Calculated properties

(11-20)-oriented CoPtNiAl surface (R3m), 8.1 Å thick by DFT (LDA) → work function 4.92 eV
(100)-oriented ThCr2Si2-type SrCo2Si2 surface (I4/mmm), 3.9 Å thick by DFT-PBEsol → work function 3.64 eV
(010)-oriented Zr2CoGe2 surface (C2/m), 5.9 Å thick by r2SCAN+rVV10 → work function 4.27 eV
(001)-oriented RuGeSi surface (P4/nmm), 21.5 Å thick by DFT (LDA) → work function 4.90 eV
Sc2ZrGa2, (101) film, about 12 Å thick (on the ordered crystal's own axes) by DFT-r2SCAN → work function 3.40 eV
(010)-oriented Pd2In surface (Pnma), 4.2 Å thick by r2SCAN+SOC (remark: doubtful: the cells may differ in a second way, such as a distortion that only some of them made, so their differences needn't come from the stated change) → work function 4.48 eV
(100)-oriented FePd2Cu surface (I4/mmm), 9.7 Å thick by DFT (LDA) → work function 5.14 eV
(110)-oriented ZrAg4 surface (I4/m), 9.2 Å thick by DFT (LDA) → work function 4.49 eV
(11-20)-oriented ordered InAs0.4Sb0.6 surface (R-3m), 8.2 Å thick by HISS → work function 4.80 eV
(11-20)-oriented Co3Cu2Al2 surface (R3m), 5.2 Å thick by DFT-PBEsol → work function 4.37 eV
(101)-oriented Rh2Pt surface (I4/mmm), 10.5 Å thick by r2SCAN+SOC → work function 4.84 eV
(10-10)-oriented Ca6Pd2Ge surface (P-62m), 6.7 Å thick by DFT-r2SCAN → work function 2.55 eV